Relaxed structures from a DFT study of these cases:
- bis(cyclopentadienyl)dimethylhafnium adsorbed on a full inhibitor layer of acetylacetone (enol) (bound by Hacac → C5H7O2* + ½ H2; 2.5 per nm²) on bare Ru(0001)
- the reaction [C5H7O2]* + HfCp2Me2 → Me* + [C5H7O2]Hf(C5H5)2Me* (HfCp2Me2 = bis(cyclopentadienyl)dimethylhafnium) at a full inhibitor layer of acetylacetone (enol) (bound by Hacac → C5H7O2* + ½ H2; 2.5 per nm²) on bare Ru(0001)
- the reaction HfCp2Me2 → C12H15Hf* + H* (by C-H scission; HfCp2Me2 = bis(cyclopentadienyl)dimethylhafnium) at a full inhibitor layer of acetylacetone (enol) (bound by Hacac → C5H7O2* + ½ H2; 2.5 per nm²) on bare Ru(0001)
- bis(cyclopentadienyl)dimethylhafnium adsorbed on a full inhibitor layer of acetylacetone (enol) (bound by Hacac → C5H7O2* + ½ H2; 2.5 per nm²), less one molecule per cell, on bare Ru(0001)
- the reaction HfCp2Me2 → C12H15Hf* + H* (by C-H scission; HfCp2Me2 = bis(cyclopentadienyl)dimethylhafnium) at a full inhibitor layer of acetylacetone (enol) (bound by Hacac → C5H7O2* + ½ H2; 2.5 per nm²), less one molecule per cell, on bare Ru(0001)
- the reaction [C5H7O2]* + HfCp2Me2 → Me* + [C5H7O2]Hf(C5H5)2Me* (HfCp2Me2 = bis(cyclopentadienyl)dimethylhafnium) at a full inhibitor layer of acetylacetone (enol) (bound by Hacac → C5H7O2* + ½ H2; 2.5 per nm²), less one molecule per cell, on bare Ru(0001)

They can include metastable forms and reference structures, such as a clean host or a free molecule. Learned potentials proposed many of the starting structures, and made any amorphous part.

A slab (C27H37HfO6Ru100), relaxed in r2SCAN+rVV10 with the first 50 atoms held:
171
Lattice="13.485 0 0 -6.7425 11.6784 0 0 0 27.5" pbc="T T F"
Ru 0 1.557 6
Ru 2.697 1.557 6
Ru 5.394 1.557 6
Ru 8.091 1.557 6
Ru 10.788 1.557 6
Ru -1.349 3.893 6
Ru 1.348 3.893 6
Ru 4.045 3.893 6
Ru 6.742 3.893 6
Ru 9.439 3.893 6
Ru -2.697 6.229 6
Ru 0 6.229 6
Ru 2.697 6.229 6
Ru 5.394 6.229 6
Ru 8.091 6.229 6
Ru -4.046 8.564 6
Ru -1.349 8.564 6
Ru 1.348 8.564 6
Ru 4.045 8.564 6
Ru 6.742 8.564 6
Ru -5.394 10.9 6
Ru -2.697 10.9 6
Ru 0 10.9 6
Ru 2.697 10.9 6
Ru 5.394 10.9 6
Ru 1.348 0.779 8.126
Ru 4.045 0.779 8.126
Ru 6.742 0.779 8.126
Ru 9.439 0.779 8.126
Ru 12.136 0.779 8.126
Ru 0 3.114 8.126
Ru 2.697 3.114 8.126
Ru 5.394 3.114 8.126
Ru 8.091 3.114 8.126
Ru 10.788 3.114 8.126
Ru -1.349 5.45 8.126
Ru 1.348 5.45 8.126
Ru 4.045 5.45 8.126
Ru 6.742 5.45 8.126
Ru 9.439 5.45 8.126
Ru -2.697 7.786 8.126
Ru 0 7.786 8.126
Ru 2.697 7.786 8.126
Ru 5.394 7.786 8.126
Ru 8.091 7.786 8.126
Ru -4.046 10.121 8.126
Ru -1.349 10.121 8.126
Ru 1.348 10.121 8.126
Ru 4.045 10.121 8.126
Ru 6.742 10.121 8.126
Ru 5.388 1.565 10.244
Ru 6.745 3.898 10.246
Ru -2.711 6.229 10.246
Ru 2.705 6.221 10.245
Ru 5.4 6.224 10.235
Ru 8.088 6.236 10.247
Ru -1.35 8.568 10.248
Ru 1.349 8.578 10.245
Ru -2.706 10.904 10.244
Ru 0.01 10.911 10.238
Ru 2.712 10.904 10.226
Ru 10.785 1.545 10.267
Ru 0.003 1.557 10.257
Ru 2.691 1.553 10.257
Ru 8.101 1.551 10.26
Ru -1.343 3.889 10.258
Ru 1.35 3.898 10.252
Ru 4.034 3.899 10.252
Ru 9.438 3.894 10.257
Ru 0.009 6.218 10.253
Ru -4.052 8.557 10.258
Ru 4.05 8.563 10.265
Ru 6.752 8.564 10.272
Ru -5.394 10.905 10.262
Ru 5.383 10.907 10.265
Ru 4.041 0.807 12.272
Ru 6.677 0.781 12.28
Ru 12.14 0.755 12.314
Ru 0.008 3.114 12.335
Ru 2.732 3.1 12.278
Ru 5.369 3.106 12.263
Ru 8.069 3.112 12.316
Ru 10.803 3.109 12.268
Ru -1.339 5.436 12.263
Ru 6.75 5.427 12.273
Ru 9.485 5.415 12.348
Ru -2.652 7.774 12.288
Ru -0.008 7.774 12.256
Ru 2.696 7.837 12.284
Ru 5.393 7.776 12.315
Ru -4.024 10.124 12.305
Ru -1.359 10.142 12.259
Ru 1.292 10.108 12.314
Ru 4.07 10.136 12.288
Ru 6.692 10.111 12.286
Ru 1.355 0.785 12.357
Ru 4.094 5.391 12.444
Ru 1.309 5.5 12.354
Ru 9.471 0.809 12.492
Ru 8.07 7.83 12.454
O 6.657 0.637 14.39
H 12.711 0.755 14.378
C 0.139 1.371 14.402
C 4.806 5.855 14.426
C 0.945 6.152 14.433
C 2.346 6.453 14.423
O -2.702 7.672 14.405
O 2.703 7.738 14.396
C 8.205 8.85 14.439
C 0.677 10.055 14.427
C 0.931 11.457 14.441
C 9.251 1.73 14.472
H 7.346 1.996 14.547
O 8.145 2.626 14.489
C 3.426 5.486 14.51
C 9.915 5.456 14.503
C -3.762 6.864 14.456
O 5.12 7.239 14.496
O -4.135 9.689 14.472
C 9.007 0.327 14.581
H 10.849 3.165 14.614
H 6.812 5.009 14.618
H 0.324 7.034 14.629
C 8.41 7.451 14.571
H 4.195 7.675 14.573
H -3.356 9.029 14.554
H 6.584 10.315 14.556
C 1.45 0.825 14.698
H -0.361 9.793 14.66
H -2.556 5.181 14.794
H -5.018 11.467 14.767
C 0.152 2.747 14.856
H -0.696 3.412 14.906
H 3.222 4.497 14.882
H 0.581 5.276 14.95
H 1.414 9.398 14.879
H 9.139 4.861 14.978
H 7.624 6.863 15.023
H 3.022 11.375 15.035
H 5.502 3.967 15.141
C 5.832 5.008 15.121
C 7.049 9.495 15.13
C 10.403 2.345 15.189
C 2.245 1.875 15.257
H 6.273 8.766 15.334
H 11.165 1.6 15.393
C 1.459 3.025 15.353
H 3.276 1.767 15.562
H 1.762 3.967 15.77
H 10.055 2.772 16.138
H 5.984 5.364 16.149
H 7.398 9.929 16.072
H 5.279 11.188 16.08
C 12.249 0.042 17.007
Hf 0.452 1.53 17.028
H -4.372 11.123 17.023
H -0.53 4.548 17.235
H 11.301 0.397 17.417
H 5.874 10.96 17.715
C 2.085 0.193 17.77
C -0.28 3.757 17.927
H 3.003 0.723 18.046
H 11.258 2.729 18.23
H 1.91 4.044 18.252
C -1.176 2.808 18.46
C 1.007 3.49 18.462
H -4.993 11.338 18.667
C -0.45 1.955 19.324
C 0.895 2.386 19.337
H 12.632 1.111 19.863
H 1.7 1.938 19.896

A slab (C27H37HfO6Ru100), relaxed in r2SCAN+rVV10 with the first 50 atoms held:
171
Lattice="13.485 0 0 -6.7425 11.6784 0 0 0 27.5" pbc="T T F"
Ru 0 1.557 6
Ru 2.697 1.557 6
Ru 5.394 1.557 6
Ru 8.091 1.557 6
Ru 10.788 1.557 6
Ru -1.349 3.893 6
Ru 1.348 3.893 6
Ru 4.045 3.893 6
Ru 6.742 3.893 6
Ru 9.439 3.893 6
Ru -2.697 6.229 6
Ru 0 6.229 6
Ru 2.697 6.229 6
Ru 5.394 6.229 6
Ru 8.091 6.229 6
Ru -4.046 8.564 6
Ru -1.349 8.564 6
Ru 1.348 8.564 6
Ru 4.045 8.564 6
Ru 6.742 8.564 6
Ru -5.394 10.9 6
Ru -2.697 10.9 6
Ru 0 10.9 6
Ru 2.697 10.9 6
Ru 5.394 10.9 6
Ru 1.348 0.779 8.126
Ru 4.045 0.779 8.126
Ru 6.742 0.779 8.126
Ru 9.439 0.779 8.126
Ru 12.136 0.779 8.126
Ru 0 3.114 8.126
Ru 2.697 3.114 8.126
Ru 5.394 3.114 8.126
Ru 8.091 3.114 8.126
Ru 10.788 3.114 8.126
Ru -1.349 5.45 8.126
Ru 1.348 5.45 8.126
Ru 4.045 5.45 8.126
Ru 6.742 5.45 8.126
Ru 9.439 5.45 8.126
Ru -2.697 7.786 8.126
Ru 0 7.786 8.126
Ru 2.697 7.786 8.126
Ru 5.394 7.786 8.126
Ru 8.091 7.786 8.126
Ru -4.046 10.121 8.126
Ru -1.349 10.121 8.126
Ru 1.348 10.121 8.126
Ru 4.045 10.121 8.126
Ru 6.742 10.121 8.126
Ru 0 1.545 10.241
Ru -1.343 3.893 10.244
Ru -2.706 6.228 10.247
Ru 2.707 6.221 10.242
Ru 5.398 6.225 10.235
Ru -4.046 8.548 10.246
Ru -1.35 8.566 10.249
Ru 1.348 8.576 10.241
Ru -2.7 10.905 10.249
Ru 0.012 10.913 10.236
Ru 2.713 10.903 10.223
Ru 5.385 10.903 10.249
Ru 2.677 1.548 10.263
Ru 5.395 1.564 10.253
Ru 8.101 1.551 10.257
Ru 10.786 1.551 10.253
Ru 1.362 3.895 10.252
Ru 4.037 3.893 10.263
Ru 6.743 3.891 10.256
Ru 9.439 3.898 10.257
Ru 0.01 6.218 10.254
Ru 8.093 6.232 10.25
Ru 4.046 8.559 10.258
Ru 6.749 8.564 10.273
Ru -5.402 10.906 10.25
Ru 4.038 0.8 12.307
Ru 6.708 0.782 12.286
Ru 12.152 0.762 12.307
Ru -0.017 3.132 12.288
Ru 2.704 3.094 12.327
Ru 5.401 3.117 12.269
Ru 8.083 3.11 12.317
Ru 10.828 3.109 12.273
Ru -1.325 5.418 12.265
Ru 6.747 5.424 12.273
Ru 9.483 5.425 12.349
Ru -2.654 7.774 12.298
Ru -0.012 7.778 12.253
Ru 2.683 7.833 12.281
Ru 5.38 7.776 12.303
Ru -4.031 10.105 12.27
Ru -1.344 10.121 12.253
Ru 1.306 10.107 12.312
Ru 4.068 10.139 12.275
Ru 6.698 10.132 12.313
Ru 1.39 0.766 12.437
Ru 4.094 5.4 12.44
Ru 1.304 5.485 12.36
Ru 8.072 7.794 12.403
Ru 9.499 0.804 12.45
H -0.016 1.57 13.354
C 2.531 1.202 14.141
H 6.568 10.523 14.267
O 6.799 0.648 14.386
C 9.399 1.748 14.45
C 4.818 5.915 14.422
C 2.349 6.451 14.429
O -2.799 7.724 14.426
O 2.651 7.745 14.39
C 8.14 8.945 14.367
O -4.188 9.738 14.413
C 1.078 11.471 14.433
O 8.288 2.635 14.498
C 3.452 5.524 14.505
C 9.796 5.516 14.521
C 0.991 6.021 14.491
C -3.874 6.927 14.464
O 5.096 7.307 14.481
H -3.43 9.028 14.515
C 0.809 10.074 14.451
H -2.609 11.307 14.536
C 9.152 0.344 14.559
H 7.494 2 14.562
H 11.044 3.183 14.565
H 6.852 5.128 14.558
C 8.305 7.545 14.551
H 4.164 7.72 14.56
C 3.773 0.636 14.675
H 0.272 6.809 14.728
H -0.225 9.824 14.705
H 1.511 3.073 14.839
H -2.689 5.235 14.844
C 2.404 2.46 14.853
H 3.227 4.55 14.879
H 1.545 9.411 14.89
C 6.953 9.669 14.891
H 9.006 4.925 14.973
H 0.781 5.086 15.001
H 7.495 6.989 14.996
H 3.182 11.39 14.984
C 10.597 2.342 15.118
H 5.589 4.048 15.113
C 5.884 5.097 15.086
H 6.135 8.992 15.105
H 11.376 1.593 15.24
H -0.135 0.686 15.408
C 4.372 1.551 15.593
C 3.525 2.65 15.721
H 7.24 10.211 15.795
H 5.308 1.392 16.104
H 10.307 2.733 16.101
H 6.059 5.456 16.109
H 3.686 3.48 16.388
C 0.141 0.793 16.459
H -2.223 10.098 16.603
H -0.122 1.823 16.741
Hf 2.359 0.774 16.797
H -4.74 9.257 16.916
H 12.996 0.128 17.056
C -2.922 10.453 17.346
C -4.256 10.021 17.502
H 1.711 3.391 17.647
C 2.112 2.527 18.188
C -2.665 11.432 18.333
H 5.006 0.285 18.475
C -4.827 10.729 18.586
H 3.022 2.852 18.703
H 1.382 2.262 18.96
H -5.836 10.623 18.952
C -3.839 11.595 19.103
H 2.781 0.595 19.93

A slab (C27H37HfO6Ru100), relaxed in r2SCAN+rVV10 with the first 50 atoms held:
171
Lattice="13.485 0 0 -6.7425 11.6784 0 0 0 27.5" pbc="T T F"
Ru 0 1.557 6
Ru 2.697 1.557 6
Ru 5.394 1.557 6
Ru 8.091 1.557 6
Ru 10.788 1.557 6
Ru -1.349 3.893 6
Ru 1.348 3.893 6
Ru 4.045 3.893 6
Ru 6.742 3.893 6
Ru 9.439 3.893 6
Ru -2.697 6.229 6
Ru 0 6.229 6
Ru 2.697 6.229 6
Ru 5.394 6.229 6
Ru 8.091 6.229 6
Ru -4.046 8.564 6
Ru -1.349 8.564 6
Ru 1.348 8.564 6
Ru 4.045 8.564 6
Ru 6.742 8.564 6
Ru -5.394 10.9 6
Ru -2.697 10.9 6
Ru 0 10.9 6
Ru 2.697 10.9 6
Ru 5.394 10.9 6
Ru 1.348 0.779 8.126
Ru 4.045 0.779 8.126
Ru 6.742 0.779 8.126
Ru 9.439 0.779 8.126
Ru 12.136 0.779 8.126
Ru 0 3.114 8.126
Ru 2.697 3.114 8.126
Ru 5.394 3.114 8.126
Ru 8.091 3.114 8.126
Ru 10.788 3.114 8.126
Ru -1.349 5.45 8.126
Ru 1.348 5.45 8.126
Ru 4.045 5.45 8.126
Ru 6.742 5.45 8.126
Ru 9.439 5.45 8.126
Ru -2.697 7.786 8.126
Ru 0 7.786 8.126
Ru 2.697 7.786 8.126
Ru 5.394 7.786 8.126
Ru 8.091 7.786 8.126
Ru -4.046 10.121 8.126
Ru -1.349 10.121 8.126
Ru 1.348 10.121 8.126
Ru 4.045 10.121 8.126
Ru 6.742 10.121 8.126
Ru 0 1.545 10.24
Ru -1.344 3.894 10.245
Ru -2.705 6.227 10.247
Ru 2.707 6.221 10.242
Ru 5.397 6.225 10.235
Ru -4.046 8.549 10.245
Ru -1.35 8.567 10.249
Ru 1.347 8.576 10.241
Ru -2.7 10.904 10.249
Ru 0.012 10.913 10.236
Ru 2.713 10.903 10.224
Ru 5.384 10.904 10.248
Ru 2.676 1.547 10.263
Ru 5.395 1.564 10.253
Ru 8.1 1.551 10.257
Ru 10.787 1.551 10.254
Ru 1.362 3.895 10.252
Ru 4.037 3.893 10.262
Ru 6.743 3.891 10.255
Ru 9.439 3.898 10.258
Ru 0.01 6.219 10.254
Ru 8.094 6.231 10.25
Ru 4.046 8.559 10.258
Ru 6.748 8.563 10.272
Ru -5.401 10.907 10.251
Ru 4.039 0.801 12.307
Ru 6.708 0.783 12.286
Ru 12.152 0.762 12.307
Ru -0.017 3.131 12.287
Ru 2.703 3.094 12.325
Ru 5.401 3.118 12.269
Ru 8.082 3.111 12.316
Ru 10.827 3.11 12.274
Ru -1.325 5.418 12.266
Ru 6.746 5.424 12.272
Ru 9.483 5.426 12.349
Ru -2.653 7.775 12.299
Ru -0.013 7.78 12.252
Ru 2.683 7.832 12.281
Ru 5.379 7.776 12.303
Ru -4.031 10.105 12.27
Ru -1.343 10.121 12.253
Ru 1.307 10.107 12.313
Ru 4.067 10.139 12.275
Ru 6.699 10.134 12.313
Ru 1.39 0.765 12.439
Ru 9.5 0.804 12.449
Ru 4.095 5.4 12.44
Ru 1.304 5.484 12.362
Ru 8.071 7.792 12.397
H -0.017 1.567 13.357
C 2.531 1.198 14.143
H 6.529 10.507 14.248
O 6.805 0.647 14.387
C 9.401 1.753 14.447
C 4.82 5.915 14.421
C 2.35 6.443 14.43
O -2.806 7.729 14.428
O 2.648 7.738 14.389
C 8.135 8.953 14.366
O -4.192 9.741 14.412
C 1.086 11.473 14.433
O 8.288 2.637 14.497
C 3.456 5.521 14.506
C 9.788 5.521 14.522
C 0.993 6.01 14.495
C -3.882 6.932 14.463
O 5.094 7.309 14.48
C 8.298 7.552 14.546
H -3.434 9.028 14.514
C 0.822 10.076 14.455
H -2.598 11.312 14.527
C 9.16 0.35 14.559
H 7.496 1.998 14.56
H 11.049 3.19 14.553
H 6.856 5.129 14.558
H 4.159 7.718 14.558
C 3.778 0.638 14.671
H 0.272 6.795 14.733
H -0.21 9.822 14.713
H 1.503 3.061 14.849
H -2.698 5.241 14.848
C 2.398 2.452 14.86
H 3.235 4.543 14.876
H 1.562 9.416 14.892
C 6.946 9.675 14.887
H 8.996 4.93 14.973
H 0.787 5.072 15.003
H 7.485 6.998 14.988
H 3.191 11.399 14.986
C 10.6 2.353 15.112
H 5.593 4.052 15.119
C 5.888 5.1 15.087
H 6.144 8.99 15.13
H 11.379 1.605 15.241
H -0.123 0.702 15.433
C 4.376 1.555 15.588
C 3.522 2.648 15.723
H 7.238 10.249 15.768
H 5.316 1.402 16.093
H 10.308 2.753 16.09
H 6.064 5.464 16.109
H 3.68 3.478 16.391
C 0.164 0.782 16.484
H -2.289 10.007 16.536
Hf 2.384 0.76 16.805
H -0.094 1.805 16.795
H -4.82 9.254 16.958
H 13.024 0.104 17.071
C -2.946 10.392 17.302
C -4.285 10.003 17.519
H 1.735 3.365 17.688
C 2.155 2.501 18.214
C -2.615 11.368 18.27
H 5.079 0.189 18.37
C -4.785 10.736 18.621
H 3.074 2.832 18.709
H 1.444 2.227 19.002
H -5.783 10.67 19.027
C -3.749 11.573 19.089
H 2.929 0.58 19.918

A slab (C27H37HfO6Ru100), relaxed in r2SCAN+rVV10 with the first 50 atoms held:
171
Lattice="13.485 0 0 -6.7425 11.6784 0 0 0 27.5" pbc="T T F"
Ru 0 1.557 6
Ru 2.697 1.557 6
Ru 5.394 1.557 6
Ru 8.091 1.557 6
Ru 10.788 1.557 6
Ru -1.349 3.893 6
Ru 1.348 3.893 6
Ru 4.045 3.893 6
Ru 6.742 3.893 6
Ru 9.439 3.893 6
Ru -2.697 6.229 6
Ru 0 6.229 6
Ru 2.697 6.229 6
Ru 5.394 6.229 6
Ru 8.091 6.229 6
Ru -4.046 8.564 6
Ru -1.349 8.564 6
Ru 1.348 8.564 6
Ru 4.045 8.564 6
Ru 6.742 8.564 6
Ru -5.394 10.9 6
Ru -2.697 10.9 6
Ru 0 10.9 6
Ru 2.697 10.9 6
Ru 5.394 10.9 6
Ru 1.348 0.779 8.126
Ru 4.045 0.779 8.126
Ru 6.742 0.779 8.126
Ru 9.439 0.779 8.126
Ru 12.136 0.779 8.126
Ru 0 3.114 8.126
Ru 2.697 3.114 8.126
Ru 5.394 3.114 8.126
Ru 8.091 3.114 8.126
Ru 10.788 3.114 8.126
Ru -1.349 5.45 8.126
Ru 1.348 5.45 8.126
Ru 4.045 5.45 8.126
Ru 6.742 5.45 8.126
Ru 9.439 5.45 8.126
Ru -2.697 7.786 8.126
Ru 0 7.786 8.126
Ru 2.697 7.786 8.126
Ru 5.394 7.786 8.126
Ru 8.091 7.786 8.126
Ru -4.046 10.121 8.126
Ru -1.349 10.121 8.126
Ru 1.348 10.121 8.126
Ru 4.045 10.121 8.126
Ru 6.742 10.121 8.126
Ru -0.003 1.551 10.244
Ru 2.695 1.554 10.219
Ru -1.345 3.896 10.245
Ru 1.359 3.891 10.242
Ru 4.044 3.886 10.241
Ru 2.709 6.219 10.245
Ru 5.398 6.227 10.235
Ru -1.348 8.569 10.245
Ru -5.4 10.9 10.245
Ru -2.696 10.898 10.248
Ru 0.006 10.909 10.24
Ru 2.699 10.91 10.238
Ru 8.095 1.546 10.264
Ru 5.4 1.553 10.257
Ru 10.784 1.552 10.254
Ru 6.746 3.89 10.254
Ru 9.439 3.897 10.256
Ru -2.709 6.227 10.252
Ru 0.011 6.223 10.255
Ru 8.095 6.241 10.265
Ru -4.052 8.554 10.254
Ru 1.349 8.576 10.255
Ru 4.037 8.558 10.27
Ru 6.744 8.564 10.274
Ru 5.38 10.901 10.25
Ru 1.332 0.792 12.319
Ru 4.051 0.783 12.334
Ru 6.676 0.766 12.295
Ru 12.18 0.762 12.28
Ru 2.706 3.04 12.306
Ru -0.013 3.099 12.268
Ru 5.416 3.075 12.267
Ru 8.068 3.09 12.32
Ru 10.841 3.11 12.282
Ru -1.325 5.442 12.269
Ru 6.746 5.423 12.278
Ru -2.652 7.783 12.302
Ru -0.021 7.803 12.262
Ru 2.663 7.775 12.301
Ru 5.37 7.784 12.318
Ru -4.023 10.124 12.286
Ru -1.333 10.129 12.268
Ru 4.079 10.133 12.281
Ru 6.698 10.145 12.293
Ru 1.309 5.43 12.353
Ru 4.077 5.367 12.426
Ru 9.473 5.426 12.351
Ru 8.058 7.836 12.437
Ru 1.338 10.116 12.356
Ru 9.496 0.82 12.474
C 2.647 1.428 14.024
H 3.519 0.84 14.405
H 1.744 0.873 14.387
C 9.494 1.79 14.443
H 7.004 5.304 14.365
C 4.879 5.87 14.382
O 2.546 7.427 14.401
O -2.805 7.749 14.413
C 8.17 9.054 14.442
H 2.642 2.4 14.545
H 11.054 3.341 14.482
C 3.578 5.298 14.532
C 9.752 5.568 14.521
C 2.376 6.104 14.453
C -3.899 6.986 14.466
O 5.031 7.275 14.507
H -3.395 9.111 14.526
O -4.137 9.828 14.456
C 1.506 9.904 14.53
C 9.383 0.379 14.585
O 8.325 2.603 14.57
C 1.072 5.551 14.556
H 4.063 7.588 14.577
C 8.308 7.644 14.584
H 7.582 1.975 14.705
H 2.503 9.51 14.679
H 6.803 10.73 14.689
C 1.417 11.296 14.696
H 5.877 4.078 14.934
C 6.062 5.146 14.933
H -2.733 5.295 14.852
H 0.29 6.238 14.87
H 0.723 9.266 14.9
H 3.538 11.529 14.9
H 3.499 4.306 14.96
H 0.988 4.547 14.962
H 8.968 4.99 15.002
H 7.489 7.119 15.049
H 11.512 1.772 15.139
C 10.682 2.474 15.053
O 7.056 0.253 15.151
H 6.165 9.146 15.194
C 7.056 9.767 15.152
H 4.989 2.267 15.258
H -1.231 9.19 15.34
H 10.41 2.856 16.045
H 6.276 5.484 15.956
H 7.393 9.982 16.176
C 5.127 2.182 16.33
C -1.21 9.435 16.392
H 7.153 3.053 16.657
H -3.251 10.256 16.709
Hf 6.23 0.066 17.038
H 3.272 1.135 16.966
H 0.848 8.871 17.023
C 6.272 2.576 17.058
C -2.281 10.011 17.116
C 4.236 1.544 17.224
C -0.124 9.264 17.275
H 8.759 1.106 17.644
H 2.11 11.017 17.642
C 8.257 0.193 17.985
C 6.089 2.19 18.404
C 4.831 1.561 18.511
C -1.859 10.163 18.462
C -0.525 9.718 18.556
H 8.296 0.19 19.078
H 6.795 2.344 19.205
H -2.453 10.553 19.272
H 4.394 1.175 19.418
H 0.086 9.72 19.444

A slab (C27H37HfO6Ru100), relaxed in r2SCAN+rVV10 with the first 50 atoms held:
171
Lattice="13.485 0 0 -6.7425 11.6784 0 0 0 27.5" pbc="T T F"
Ru 0 1.557 6
Ru 2.697 1.557 6
Ru 5.394 1.557 6
Ru 8.091 1.557 6
Ru 10.788 1.557 6
Ru -1.349 3.893 6
Ru 1.348 3.893 6
Ru 4.045 3.893 6
Ru 6.742 3.893 6
Ru 9.439 3.893 6
Ru -2.697 6.229 6
Ru 0 6.229 6
Ru 2.697 6.229 6
Ru 5.394 6.229 6
Ru 8.091 6.229 6
Ru -4.046 8.564 6
Ru -1.349 8.564 6
Ru 1.348 8.564 6
Ru 4.045 8.564 6
Ru 6.742 8.564 6
Ru -5.394 10.9 6
Ru -2.697 10.9 6
Ru 0 10.9 6
Ru 2.697 10.9 6
Ru 5.394 10.9 6
Ru 1.348 0.779 8.126
Ru 4.045 0.779 8.126
Ru 6.742 0.779 8.126
Ru 9.439 0.779 8.126
Ru 12.136 0.779 8.126
Ru 0 3.114 8.126
Ru 2.697 3.114 8.126
Ru 5.394 3.114 8.126
Ru 8.091 3.114 8.126
Ru 10.788 3.114 8.126
Ru -1.349 5.45 8.126
Ru 1.348 5.45 8.126
Ru 4.045 5.45 8.126
Ru 6.742 5.45 8.126
Ru 9.439 5.45 8.126
Ru -2.697 7.786 8.126
Ru 0 7.786 8.126
Ru 2.697 7.786 8.126
Ru 5.394 7.786 8.126
Ru 8.091 7.786 8.126
Ru -4.046 10.121 8.126
Ru -1.349 10.121 8.126
Ru 1.348 10.121 8.126
Ru 4.045 10.121 8.126
Ru 6.742 10.121 8.126
Ru 5.401 1.561 10.237
Ru 10.792 1.557 10.234
Ru -1.353 3.895 10.239
Ru 1.353 3.902 10.243
Ru -2.71 6.234 10.249
Ru 2.713 6.214 10.249
Ru 5.398 6.227 10.242
Ru -1.352 8.57 10.25
Ru 1.354 8.555 10.23
Ru -5.399 10.894 10.24
Ru -2.698 10.91 10.247
Ru 0.004 10.907 10.208
Ru 2.709 10.911 10.239
Ru 8.086 1.539 10.272
Ru -0.001 1.554 10.252
Ru 2.698 1.553 10.25
Ru 4.048 3.896 10.253
Ru 6.741 3.889 10.26
Ru 9.437 3.894 10.26
Ru 0.009 6.214 10.253
Ru 8.089 6.245 10.259
Ru -4.049 8.558 10.253
Ru 4.049 8.556 10.261
Ru 6.746 8.569 10.28
Ru 5.39 10.907 10.258
Ru -0.009 7.773 12.247
Ru 12.117 0.745 12.288
Ru 1.339 0.813 12.313
Ru 4.072 0.8 12.282
Ru 0.014 3.081 12.307
Ru 2.691 3.066 12.298
Ru 5.403 3.076 12.284
Ru 8.079 3.113 12.319
Ru 10.826 3.106 12.266
Ru -1.339 5.437 12.265
Ru 6.747 5.431 12.282
Ru 9.484 5.433 12.344
Ru -2.644 7.79 12.291
Ru 2.675 7.815 12.291
Ru 5.377 7.788 12.323
Ru -1.363 10.145 12.299
Ru 1.374 10.089 12.271
Ru 4.066 10.143 12.283
Ru -4.021 10.151 12.294
Ru 6.7 10.158 12.301
Ru 6.716 0.756 12.439
Ru 1.302 5.482 12.36
Ru 8.074 7.839 12.437
Ru 9.474 0.824 12.507
Ru 4.093 5.38 12.464
C 1.277 2.291 14.021
C 0.113 10.776 13.952
H 0.942 9.958 14.083
H 0.351 2.8 14.39
C 4.818 5.907 14.436
O 2.564 7.654 14.401
O -2.726 7.751 14.415
H -0.811 10.367 14.425
C 7.333 0.37 14.47
C 8.809 0.498 14.528
H 1.269 1.282 14.488
C 9.369 1.801 14.487
H 2.135 2.823 14.468
O 8.409 2.872 14.507
H 6.881 5.188 14.55
C 3.47 5.449 14.548
C 9.847 5.552 14.505
C 0.994 5.847 14.525
C 2.326 6.342 14.452
C -3.807 6.968 14.464
O 5.053 7.31 14.506
C 8.223 9.008 14.46
H -3.339 9.098 14.529
O -4.099 9.797 14.466
C 8.381 7.6 14.582
H 4.114 7.697 14.579
H 6.791 10.642 14.605
H 11.12 3.031 14.842
H -2.634 5.253 14.808
H 0.238 6.588 14.785
H 7.586 2.505 14.896
H 3.296 4.48 14.998
H 0.852 4.883 15.002
H 9.062 4.971 14.977
H 7.575 7.045 15.037
H 2.626 11.386 15.029
H 4.254 2.41 15.102
C 5.922 5.137 15.095
C 7.094 9.723 15.135
H 5.66 4.08 15.158
H 6.229 9.075 15.242
H 11.294 1.328 15.27
C 10.597 2.168 15.268
O 6.642 1.018 15.46
H -3.347 11.637 15.635
C 4.005 2.053 16.095
H 6.108 5.529 16.104
H 7.44 10.046 16.125
H 10.316 2.421 16.299
C 3.583 0.73 16.371
H 0.634 9.91 16.401
Hf 5.892 0.932 17.287
C 4.137 2.74 17.317
H 6.912 3.566 17.334
C 0.365 10.383 17.334
H 4.46 3.762 17.447
H -1.686 9.604 17.703
C 3.425 0.614 17.773
H 2.145 11.636 17.78
C 7.036 2.727 18.027
C -0.862 10.229 18.017
H 8.107 2.512 18.086
C 1.167 11.281 18.067
H -3.634 11.406 18.301
C 3.785 1.845 18.361
H 6.725 3.088 19.013
C -0.803 11.015 19.198
C 0.448 11.667 19.224
H 3.793 2.071 19.417
H -1.578 11.101 19.944
H 7.534 0.675 19.982
